Computed values

Q: What does DD-r2SCANH with spin-orbit coupling give for YGeNbO6 [P312]?
A: The theoretical E_g is 5.51 eV.

Task: estimate the PBE result for florenskyite (TiFeP).
Answer: net spin moment 0.00 μ_B/atom

Q: What does r2SCAN+U give for Ba2MnTiO6 [Fm-3m]?
A: The volume per atom is 12.3 A^3/atom.

Task: estimate the a test of r2SCAN+U's magnetic order (no splitting calculated) result for LiMo2O4 [P4122].
Answer: mean AM spin splitting at the HSE06 level 0.000 eV

Task: estimate the r²SCAN result for Ba4Nb2WO12 [R3m].
Answer: volume per atom 14.3 A^3/atom

Q: What does r2SCAN+rVV10 with independent particles and HSE06's gap give for TlYSe2 [R-3m] (gap: HSE06, wavelength: 589, thickness: 500)?
A: The high-frequency dielectric constant ε_∞ in the independent-particle approximation is 7.45.

Q: What does r2SCAN+D4 give for Zr2TiSe2S4 [P-3m1]?
A: The volume per atom is 23.0 A^3/atom.

Task: estimate the HSE06 result for NaTl3Be2F8 [P-3m1].
Answer: theoretical E_g 5.22 eV